Simulation summary

Within DFT (r2SCAN), the Ni-decorated (11-24)[1-100] symmetric tilt grain boundary in hcp Ru (1.55 solute atoms per nm²) (remark: this method missed its lab check) is found to have a segregation energy at the most favorable segregation site, referenced to the lowest-energy bulk Ru site (negative means segregation is favorable) of -0.37 eV.
Within RPBE, interphase-boundary diffusion of B along coincidence-matched Ru(0001)/Ti-terminated TiN(111) (matched at 16:13 surface cells, rotated by 13.9°, TiN strained by 0.3% and 0.3%) (remark: the same calculation in r2SCAN missed its lab check; an idealized interface) is found to have a ΔE_seg (reference: most stable solute site in bulk Ru, negative = segregation favored) of -1.01 eV.